Computed values

Calculations on an In atom (neighbours O at 2.09, 2.12, 2.20 and 2.27 Å; H at 1.82 Å; nearest metal Zn at 3.02 Å; 1.82 Å from the defect) at interstitial H (charge -1; as H on metal; nearest metals In at 1.8 Å, In at 2.0 Å, Ga at 2.7 Å, Zn at 2.7 Å and Zn at 3.0 Å) in InGaZnO4 with an amorphous structure with r2SCAN ΔSCF (remark: not checked against measurements; a learned potential made the glass; usually not the lowest form at this charge; includes a lasting rearrangement of the glass; without the cell's charged background, about 0.2 eV higher per unit of positive charge) yield a ΔE_B(In 3d) with respect to the pristine-film In average of 0.21 eV.
With HSE06 ΔSCF on r2SCAN geometries, we obtain for an In atom (neighbours O at 2.07, 2.12, 2.16, 2.22, 2.42 and 2.48 Å; nearest metal Ga at 3.01 Å; 2.65 Å from the defect) at an O vacancy (charge +2; the missing O was bonded to 2 In and 1 Ga; nearest metals Ga at 2.5 Å, In at 2.5 Å, In at 2.6 Å, Ga at 2.7 Å and In at 3.4 Å) in amorphous In-Ga mixed oxide with a molar In-to-Ga ratio of 1:1 (remark: not checked against measurements; a learned potential made the glass; without the cell's charged background, about 0.2 eV higher per unit of positive charge) a ΔE_B(In 3d) with respect to the pristine-film In average of 0.43 eV.